Calculated properties

HSE12s gives a (110)-oriented surface of Ta5Cu (C2/m, #12) (6.4 Å slab) an E_vac − EF of 4.05 eV.